Re substituting for Mo next to O substituting for Se in free-standing single-layer 2H-MoSe2 / HSE06 (remark: not checked against measurements) / binding energy (positive if they attract) (between neutral defects): -0.07 eV